First-principles data

DFT-PBEsol predicts that PtAlPb [F-43m] has a bulk modulus B0 of 106 GPa.
PET-OMat-S (machine-learned potential) gives TiIr5P [P4/mmm] a bulk modulus B0 of 266 GPa.
SevenNet-0 (machine-learned potential) gives ScAuTe2 [R-3m] a bulk modulus B0 of 38 GPa.
DFT (LDA) gives KNaLiAsS4 [I-4] a bulk modulus B0 of 31 GPa.
PET-OMAD-S (machine-learned potential) predicts that Pd3Cu [Pmmm] has a bulk modulus B0 of 179 GPa.
PET-OMat-S (machine-learned potential) gives NiCuTe [F-43m] a bulk modulus B0 of 103 GPa.
PET-OMat-S (machine-learned potential) gives SrAl2Ge2O8 [P-3] a bulk modulus B0 of 81 GPa.
DFT-PBEsol predicts that RbNaS [P-6m2] has a bulk modulus B0 of 21 GPa.
MACE-MPA-0 (machine-learned potential) gives Mg3Ni4Pd2Sb3 [Imm2] a bulk modulus B0 of 106 GPa.
DFT-PBEsol gives YNi2Ga2C [P4/mmm] a bulk modulus B0 of 154 GPa.
DFT-HSE06 gives Hg2SiS4 [I-42m] a bulk modulus B0 of 37 GPa.
DFT-PBEsol gives sodium hexafluorozirconate [P-31m] a bulk modulus B0 of 43 GPa.